First-principles data

## amorphous HfF₄, reaction HfH2* + 2 F* → Hf vacancy + HfH2F2(g) at a top Hf atom (originally bonded to 6 F), simulation cell with a 1.39 nm² cross-section parallel to the surface
rev-vdW-DF2//r2SCAN+rVV10 results
remark: not checked against measurements; one site of one small amorphous model
desorption energy of the etch product: 2.69 eV

## pristine amorphous Al₂O₃ surface, reaction AlCl3(CO)2* + 3 H* (on O) → Al vacancy holding 3 H + AlCl3(CO)2(g) at a top Al atom (originally bonded to 3 O), simulation cell with a 1.11 nm² cross-section parallel to the surface
r2SCAN+rVV10 results
remark: not checked against measurements; a state may be metastable; one patch of a glass that a learned potential made
desorption energy of the etch product: 2.25 eV

## adsorbate-free In₂O₃(111) (bixbyite), reaction In(HCOO)3* + 3 H* (on O) → In vacancy holding 3 H + In(HCOO)3(g) at a top In atom (originally bonded to 5 O), simulation cell with a 1.78 nm² cross-section parallel to the surface
HSE06-D3(BJ)//r2SCAN+rVV10 results
remark: not checked against measurements; a state may be metastable; the last uptake includes an O atom's return to its site
desorption energy of the etch product: 3.76 eV

## amorphous AlF₃, reaction Al* + 3 F* → Al vacancy + AlF3(g) at a top Al atom (originally bonded to 5 F), simulation cell with a 1.39 nm² cross-section parallel to the surface
r2SCAN+rVV10 results
remark: not checked against measurements; one site of one small amorphous model
desorption energy of the etch product: 4.39 eV

## NiCl₂(101̄4) slab with one more NiCl₂ unit, reaction Ni(TMEDA)* + 2 Cl* → NiCl2(TMEDA)(g) (TMEDA = tetramethylethylenediamine) at the added Ni atom (originally bonded to 4 Cl), simulation cell with a 1.44 nm² cross-section parallel to the surface
rev-vdW-DF2//r2SCAN+rVV10 results
remark: not checked against measurements
desorption energy of the etch product: 1.32 eV

## fluorinated (1̄11) surface of monoclinic ZrO₂ with 18.0 F atoms per nm², reaction Zr(HCOO)4* → Zr vacancy + Zr(HCOO)4(g) at a top Zr atom (originally bonded to already come out onto the surface, 6.4 Å from its site, and has 6 F), after surface restructuring, in a cell of 1.33 nm²
r2SCAN+rVV10 results
remark: not checked against measurements; includes a rearrangement of the surface; the surface has many rebuilt forms, and lower ones may exist; the surface is metastable, as it has a lower form
desorption energy of the etch product: 3.96 eV

## ScF₃(100) (5-fold-coordinated site), reaction Sc(NMe2)* + 2 F* → Sc vacancy + ScF2(NMe2)(g) at a top Sc atom (originally bonded to 5 F), simulation cell with a 1.62 nm² cross-section parallel to the surface
RPBE//r2SCAN+rVV10 results
remark: not checked against measurements; a state may be metastable; the vacancy's form may be peculiar to r2SCAN+rVV10
desorption energy of the etch product: 4.12 eV

## ZnCl₂(100) (δ polymorph), reaction Zn(NMe3)* + 2 Cl* → Zn vacancy + ZnCl2(NMe3)(g) at a top Zn atom (originally bonded to 4 Cl), simulation cell with a 1.82 nm² cross-section parallel to the surface
HSE06-D3(BJ)//r2SCAN+rVV10 results
remark: not checked against measurements
desorption energy of the etch product: 2.41 eV